Calculated properties

Formula, System, Functional, Remark, Result
methyl-functionalized amorphous SiO2 (model of SiOCH) with 2.8 Si-CH3/nm² and 1.4 OH/nm², "reaction CH3O3S* + H2 → MeSO3H + H* at a full inhibitor layer of methanesulfonic acid (bound by MeSO3H + OH* → CH3SO3* + H2O; 0.7 per nm²), 1.45 nm² cell, gas at 10 Pa", transition-state theory on r2SCAN+rVV10, this method missed its lab check on layers' densities and losses; one patch of a glass that a learned potential made; the slab may have a lower form, "common logarithm of the net per-site reaction rate in s⁻¹ at 150 °C, competition from other reactions ignored -19.7; common logarithm of the net per-site reaction rate in s⁻¹ at 250 °C, competition from other reactions ignored -15.6; common logarithm of the net per-site reaction rate in s⁻¹ at 350 °C, competition from other reactions ignored -12.8; common logarithm of the net per-site reaction rate in s⁻¹ at 450 °C, competition from other reactions ignored -10.7"
clean (110) facet of W, "reaction HfCp2Me2 → Hf(C5H5)2Me* + Me* (HfCp2Me2 = bis(cyclopentadienyl)dimethylhafnium) at a full inhibitor layer of 3-hexyne (bound by hexyne → C6H9* + ½ H2; 3.4 per nm²), 1.48 nm² cell, gas at 10 Pa", transition-state theory on r2SCAN+rVV10, "not checked against measurements; a product has no bond to the surface, and might desorb; with estimated vibrations", "common logarithm of the net per-site reaction rate in s⁻¹ at 150 °C, competition from other reactions ignored -32.5; common logarithm of the net per-site reaction rate in s⁻¹ at 250 °C, competition from other reactions ignored -27.0; common logarithm of the net per-site reaction rate in s⁻¹ at 350 °C, competition from other reactions ignored -23.7"
β-Si3N4(0001) with 6.0 OH and 6.0 NH per nm², "reaction O-H* + HfCl4 → O-HfCl3* + HCl at a full inhibitor layer of (dimethylamino)trimethylsilane (bound by SiMe3(NMe2) + H* → SiC3H9* + C2H7N; 2.0 per nm²), 1.50 nm² cell, gas at 10 Pa", transition-state theory on HSE06-D3(BJ)//r2SCAN+rVV10, "not checked against measurements; from a constrained structure, not a true saddle; the slab has a lower form; with estimated vibrations", "common logarithm of the net per-site reaction rate in s⁻¹ at 150 °C, competition from other reactions ignored -10.7; common logarithm of the net per-site reaction rate in s⁻¹ at 250 °C, competition from other reactions ignored -8.9; common logarithm of the net per-site reaction rate in s⁻¹ at 350 °C, competition from other reactions ignored -7.6"
bare (100) face of TiN, "reaction HfCl4 → HfCl3* + Cl* at a full inhibitor layer of bis(dimethylamino)dimethylsilane (bound by SiMe2(NMe2)2 → SiC4H12N* + C2H6N*; 1.1 per nm²), 1.78 nm² cell, gas at 10 Pa", transition-state theory on r2SCAN+rVV10, "not checked against measurements; includes a rearrangement of the surface; its electronic state is in doubt; other bonds change too; the product can fall back, so it assumes a further step that takes 1 s; with estimated vibrations", "common logarithm of the net per-site reaction rate in s⁻¹ at 150 °C, competition from other reactions ignored -4.3; common logarithm of the net per-site reaction rate in s⁻¹ at 250 °C, competition from other reactions ignored -3.3; common logarithm of the net per-site reaction rate in s⁻¹ at 350 °C, competition from other reactions ignored -2.6"
hydroxylated m-ZrO2(-111) surface (4.5 bridging OH/nm²), "reaction O-H* + Hf(NMe2)4 → O-Hf(NMe2)3* + HNMe2 (Hf(NMe2)4 = tetrakis(dimethylamido)hafnium) at a full inhibitor layer of trimethoxy(propyl)silane (bound by Si(nPr)(OMe)3 + H* → SiC5H13O2* + CH4O; 2.3 per nm²), less one molecule per cell,, 1.33 nm² cell, gas at 10 Pa", transition-state theory on ωB97M-V//r2SCAN+rVV10, not checked against measurements; with estimated vibrations, "common logarithm of the net per-site reaction rate in s⁻¹ at 150 °C, competition from other reactions ignored 4.1; common logarithm of the net per-site reaction rate in s⁻¹ at 250 °C, competition from other reactions ignored 4.1; common logarithm of the net per-site reaction rate in s⁻¹ at 350 °C, competition from other reactions ignored 4.0"
a-HfO2 with a surface OH coverage of 6.7 per nm², "reaction O-H* + HfCl4 → O-HfCl3* + HCl at a full inhibitor layer of butylamine (bound by BuNH2 + OH* → C4H10N* + H2O; 4.2 per nm²), less one molecule per cell,, 1.19 nm² cell, gas at 10 Pa", transition-state theory on ωB97M-V//r2SCAN+rVV10, not checked against measurements; an unconfirmed saddle; one patch of a glass that a learned potential made; the separated products may be too high; with estimated vibrations, "common logarithm of the net per-site reaction rate in s⁻¹ at 150 °C, competition from other reactions ignored -0.3; common logarithm of the net per-site reaction rate in s⁻¹ at 250 °C, competition from other reactions ignored 2.2; common logarithm of the net per-site reaction rate in s⁻¹ at 350 °C, competition from other reactions ignored 3.7"
bare Mo(110), "reaction benzotriazole → C6H5N3* (with its ring open), 1.12 nm² cell, gas at 10 Pa", transition-state theory on optB88-vdW//r2SCAN+rVV10, r2SCAN+rVV10 missed its lab check on sticking probabilities, "common logarithm of the net per-site reaction rate in s⁻¹ at 150 °C, competition from other reactions ignored 4.4; common logarithm of the net per-site reaction rate in s⁻¹ at 250 °C, competition from other reactions ignored 4.3; common logarithm of the net per-site reaction rate in s⁻¹ at 350 °C, competition from other reactions ignored 4.3; common logarithm of the net per-site reaction rate in s⁻¹ at 450 °C, competition from other reactions ignored 4.3"
clean (110) facet of Cu, "reaction Hf(NMe2)4 → C8H23HfN4* + H* (by C-H scission; Hf(NMe2)4 = tetrakis(dimethylamido)hafnium) at a full inhibitor layer of butanethiol (bound by BuSH → C4H9S* + ½ H2; 5.6 per nm²), 1.08 nm² cell, gas at 10 Pa", transition-state theory on rev-vdW-DF2//r2SCAN+rVV10, "not checked against measurements; a surface atom is drawn up, over an unknown barrier; from a constrained structure, not a true saddle; the final products' energy is unknown; the inhibitors move aside, over an unknown barrier; with estimated vibrations", "common logarithm of the net per-site reaction rate in s⁻¹ at 150 °C, competition from other reactions ignored -43.6; common logarithm of the net per-site reaction rate in s⁻¹ at 250 °C, competition from other reactions ignored -36.3; common logarithm of the net per-site reaction rate in s⁻¹ at 350 °C, competition from other reactions ignored -31.3"
a-Al2O3 with a surface OH coverage of 7.2 per nm², "reaction O-[C3H9Si]* + MoO2Cl2 → O-MoOCl2(O[C3H9Si])* at a full inhibitor layer of chlorotrimethylsilane (bound by SiMe3Cl + H* → SiC3H9* + HCl; 2.7 per nm²), 1.11 nm² cell, gas at 10 Pa", transition-state theory on rev-vdW-DF2//r2SCAN+rVV10, "not checked against measurements; one patch of a glass that a learned potential made; the product can fall back, so it assumes a further step that takes 1 s; the slab has a lower form; with estimated vibrations", "common logarithm of the net per-site reaction rate in s⁻¹ at 250 °C, competition from other reactions ignored -11.4; common logarithm of the net per-site reaction rate in s⁻¹ at 400 °C, competition from other reactions ignored -12.0; common logarithm of the net per-site reaction rate in s⁻¹ at 550 °C, competition from other reactions ignored -12.4"
clean (0001) facet of Ru, "reaction [C2H5O]* + Ru(PhEt)(Et-chd) → [C2H5O]Ru(PhEt)* + Et-chd (Ru(PhEt)(Et-chd) = (1-ethyl-1,4-cyclohexadiene)(ethylbenzene)ruthenium) at a full inhibitor layer of ethanol (bound by EtOH → C2H5O* + ½ H2; 5.7 per nm²), less one molecule per cell,, 1.57 nm² cell, gas at 10 Pa", transition-state theory on r2SCAN+rVV10, "not checked against measurements; a spectator ligand has slipped on or left its metal; from a constrained structure, not a true saddle; the true top may be higher; with estimated vibrations", "common logarithm of the net per-site reaction rate in s⁻¹ at 150 °C, competition from other reactions ignored -27.7; common logarithm of the net per-site reaction rate in s⁻¹ at 250 °C, competition from other reactions ignored -22.7; common logarithm of the net per-site reaction rate in s⁻¹ at 350 °C, competition from other reactions ignored -19.3"
a-Ta2O5 with a surface OH coverage of 4.7 per nm², "reaction O-H* + Ru(EtCp)2 → O-Ru(EtCp)* + EtCpH (Ru(EtCp)2 = bis(ethylcyclopentadienyl)ruthenium) at a full inhibitor layer of ethanol (bound by EtOH + OH* → C2H5O* + H2O; 4.7 per nm²), less one molecule per cell,, 1.27 nm² cell, gas at 10 Pa", transition-state theory on optB88-vdW//r2SCAN+rVV10, "not checked against measurements; from a constrained structure, not a true saddle; one patch of a glass that a learned potential made; the slab has a lower form; with estimated vibrations", "common logarithm of the net per-site reaction rate in s⁻¹ at 150 °C, competition from other reactions ignored -10.1; common logarithm of the net per-site reaction rate in s⁻¹ at 250 °C, competition from other reactions ignored -8.6; common logarithm of the net per-site reaction rate in s⁻¹ at 350 °C, competition from other reactions ignored -7.6"